Within PBE0-D3(BJ) on r2SCAN+rVV10 geometries, the reaction In-O + HCl → In-Cl + H-O of one molecule with one In-O bond in In$_{2}$O$_{3}$ in the amorphous state (one representative scissile bond (2.24 Å), attacked In centre bound to 6 O, leaving-group O bound to 4 In at 90°, 110° and 167° to the scissile bond) (remark: the same calculation in r2SCAN+rVV10 missed its lab check on reaction energies; a learned potential made the glass; other bonds change too; the search is unsure in glasses with a metal; the molecule falls apart with no barrier; includes a lasting rearrangement of the glass) is found to have a reaction energy (from the free gas and the empty glass, negative if favourable) of 0.83 eV.
Within PBEsol on HSE06 geometries, Sn$_\text{Ga}$–V$_\text{Ga}$ in GaAs (charge 0, spin 1, about Cs symmetry, nucleus: Ga with 4 As at 2.44 to 2.47 Å, 4.58 Å from the atom with the most spin, mean of 2 alike) (remark: probably depends on the cell's size; the isotropic part lacks core polarization) is found to have an isotropic ⁶⁹Ga hyperfine coupling a of -7.54 MHz and an axial ⁶⁹Ga hyperfine coupling b (A∥ = a + 2b) of 0.94 MHz.
the reaction IrCp(CO)2* → Ir(CO)2* + (Cp)* on Ir(100) was studied in RPBE//rev-vdW-DF2 (remark: an adsorbate's ring lies on the surface, and has nearly left its metal; it probably has a faster way to split), where its activation barrier from the adsorbed reactant equals 0.60 eV.
the formation of [MnBr(H$_{2}$O)$_{5}$]⁺ from [Mn(H$_{2}$O)$_{6}$]²⁺ and Br⁻ in water with loss of H$_{2}$O was studied in PBE0-D3(BJ)/SMD//B3LYP-D4 with 12 explicit outer waters (remark: the same calculation in ωB97M-V/SMD missed its lab check; the method's mean absolute error on like measurements is 3.3 log units), where its log10 of the binding constant at 25 °C equals 0.2.
Within r2SCAN, a complex of added oxygen and a trivalent carbon center (back-bonded to three Si) near the interface in SiO$_{2}$-covered polar-face 4H-SiC (4H-SiC(000$\bar{1}$) C-face/SiO$_{2}$, interface no. 2, 1.0 Å on the semiconductor side) (remark: one site in one model; the site was built around H, so may be tight; a lower structure may be missing; not checked against measurements) is found to have a passivation reaction energy (negative if exothermic) exchanging atoms with O2 molecules (Fermi level at mid-gap of 4H-SiC) of -1.05 eV and a passivation reaction energy (negative if exothermic) from H2O, releasing H2 (Fermi level at mid-gap of 4H-SiC) of 1.44 eV.
Rh$_\text{O}$ in IrO$_{2}$ (#136) was studied in r2SCAN (remark: not checked against measurements), where its solution energy (against bulk Rh and O2) equals 6.39 eV.
Within r2SCAN, In-substituted Pbca ZrO$_{2}$ (antipolar orthorhombic), In/(all cations) = 6.25%, compensating O vacancy site fraction = 1.56% (in-plane lattice fixed to the polar phase's (111) plane at 0% biaxial strain, most stable orientation of this phase, one Zr$_{30}$In$_{2}$O$_{63}$ special quasirandom structure) (remark: not checked against measurements) is found to have a calculated band gap (counting any defect levels) of 3.89 eV.
Within HSE06 on r2SCAN geometries, an O atom (bonded to 4 Zn; 3.17 Å from the defect) at interstitial H (charge -1; as a hydroxyl; nearest metals Zn at 2.5 Å, Ga at 2.5 Å, Zn at 2.6 Å, Zn at 2.7 Å and Zn at 3.0 Å) in gallium zinc oxide (amorphous, 1 Ga per 2 Zn) (remark: such values missed their lab check; a learned potential made the glass; metals trap two of the electrons, and in HSE06 such forms are almost never as stable as charge +1; includes a lasting rearrangement of the glass) is found to have a quadrupole coupling C_Q of ¹⁷O of 1.91 MHz.
Bi$_\text{Si}$–N$_\text{i}$ in Si (charge +1, spin 1/2, about Cs symmetry, nucleus: Si with 4 Si at 2.34 to 2.36 Å, 5.73 Å from the atom with the most spin, mean of 2 alike) was studied in r2SCAN on HSE06 geometries (remark: sensitive to the k-mesh), where its net spin on the atom (in its Voronoi cell) equals 0.010 electrons.
a lone N atom on free-standing 2D h-BN with a 6-atom ring vacancy, the pore rim of 6 atoms each carrying one H was studied in r2SCAN+rVV10 (remark: the atom probably desorbs more easily than it passes; assumes that the spin changes freely; changing places with one of the sheet's atoms may be far easier), where its zero-point correction to the barrier to pass through the sheet from where it lands equals -0.07 eV.
gaseous MgEt(OH) (name: ethyl(hydroxo)magnesium) was studied in binary-encounter-Bethe (BEB) theory on G0W0 levels//ωB97X-D3(BJ) (remark: this method missed its lab check), where its peak total electron-impact ionization cross section equals 11.4 Å².
Within PBEsol on HSE06 geometries, B$_\text{Ga}$–Mn$_\text{Ga}$ in GaN (charge 0, spin 2, about C1 symmetry, nucleus: Ga with 4 N at 1.92 to 1.95 Å, 3.2 Å from the atom with the most spin) is found to have a quadrupole coupling eQVzz/h of ⁶⁹Ga of 1.07 MHz and a net spin on the atom (in its Voronoi cell) of 0.012 electrons.
Within HSE06, the hydrogen interstitial (H_i) in the vicinity of the Al$_{2}$O$_{3}$–4H-SiC(0001) interface (3.8 Å deep in amorphous Al$_{2}$O$_{3}$, counted from interface 2 (C face (000$\bar{1}$) of 4H-SiC), coordinated by 2 O at charge +1, by 1 O at charge -1) (remark: one site in one model; includes a wider rearrangement of the stack; involves a charge that breaks a bond of the interface's own; the H stays a proton, with its electrons on the stack's own atoms; this method missed its lab check) is found to have a transition level above valence band of 4H-SiC (+1/-1) of 0.96 eV, a transition level below conduction band of 4H-SiC (+1/-1) of 2.17 eV, a transition level above valence band of amorphous Al2O3 (+1/-1) of 3.06 eV and a transition level below conduction band of amorphous Al2O3 (+1/-1) of 2.38 eV.
An isolated 1.22 nm thick (100) slab of AlPt (#198) (10-atomic-layer slab, both surfaces Al/Pt-terminated and cut 0.92 Å above the next Al/Pt layer, ordered H adlayer on the top surface at 4.2 atoms/nm²) was studied in RPBE on rescaled r2SCAN geometries, where its density of states at the Fermi level (per atom of the conductor) equals 0.244 states/(eV atom).
One N2 molecule in amorphous Si2N2O (at one cell's bottleneck, in a ring of 7 Si, 5 N and 2 O atoms, centred 1.54 Å from the nearest atom of the undisturbed glass, closest contact N to O 2.27 Å, at the transition state) was studied in r2SCAN+rVV10 (remark: a learned potential made the glass; for the intact gas, which may also react with the glass), where its harmonic wavenumber of the guest with the glass held still (highest mode) equals 2400 cm-1, its harmonic wavenumber of the guest with the glass held still (2nd highest mode) equals 480 cm-1, its harmonic wavenumber of the guest with the glass held still (3rd highest mode) equals 330 cm-1, its harmonic wavenumber of the guest with the glass held still (4th highest mode) equals 260 cm-1 and its harmonic wavenumber of the guest with the glass held still (5th highest mode) equals 230 cm-1.
Within ωB97X-D3(BJ), an intermediate of the gas-phase reaction Ru(cyclo[CHCHCHCHN])(EtCp) + Si(NH2)4 → Ru(cyclo[CHCHCHCHN])(NH2) + Si(NH2)3(cyclo[C(CH2CH3)CHCHCHCH]) (singlet, with both the old and the new bonds; second reactant: a molecular model of an amino group; surface modeled: silicon nitride) is found to have a Si-C distance (bond that the reaction forms) of 1.94 Å and a Si-C Mayer bond order (bond that the reaction forms) of 0.84.